- Zn₈SeTe₇ (P4̄m2): Stillinger-Weber (force field) bulk modulus 58 GPa
- KCdSbCl₆ (P312): DFT (PBEsol) mean electronic relative permittivity 3.283, long-wavelength refractive index (mean over directions) 1.812, birefringence (extraordinary less ordinary index) -0.186
- Th₂As₂Se (P3̄m1): mBEEF (remark: doubtful) hole mass (harmonic mean over directions) 0.663 m_e
- AlGaPSb (Pmc2₁): TM formation energy -0.20 eV/atom
- AgCuZnAl intermetallic (F4̄3m): DFT (PBEsol) lowest optical phonon at the zone centre (negative if imaginary) 116.7 cm⁻¹
- Pd₆In₃Hf₂Ga intermetallic (Cmmm): DFT (PBEsol) bulk modulus 144 GPa
- MgMnCo₂ intermetallic (P4/mmm), (001) plane strained biaxially by -2.25%, remaining dimensions unchanged: DFT (PBEsol) magnetic moment 0.81 μB/atom
- KIrS₂ (potassium iridium sulfide) (P6₃/mmc): DFT (PBEsol) elastic constant C13 43.59 GPa, elastic constant C33 87.20 GPa, elastic constant C44 32.80 GPa, Poisson's ratio (Hill average) 0.273, longitudinal speed of sound in a polycrystal 4.574 km/s, transverse speed of sound in a polycrystal 2.556 km/s
- Mg₂Pt₂Ga intermetallic (C2/m): r²SCAN+rVV10 density of states within about 0.4 eV of the Fermi level 0.304 states/eV per atom
- CdZn₃SSe₃ (Cm): DFT-LDA electron effective mass 0.10 m_e
- AgCuAl₂ intermetallic (I4̄m2): DFT (PBEsol) resistivity times mean free path, ρλ (in the basal plane) 7.641 10⁻¹⁶ Ω m², resistivity times mean free path, ρλ (along c) 9.103 10⁻¹⁶ Ω m²
- SrLu₂O₄ (strontium lutetium oxide) (Fd3̄m): AM05 calculated band gap 3.30 eV
- ScAu₅ intermetallic (P4/mmm): optB88-vdW formation energy -0.42 eV/atom
- WAl intermetallic (Fd3̄m): r2SCAN meta-GGA resistivity at 300 K 23.2 μΩ cm
- Cs₃NaMoWO₈ (P3m1): HSE06 hybrid DFT volume 21.2 Å³/atom
- TaW₂B₆ (tantalum tungsten boride) (R3̄m), uniaxial strain ∥ [112̄0]: -1.5%: r2SCAN meta-GGA calculated band gap 0.00 eV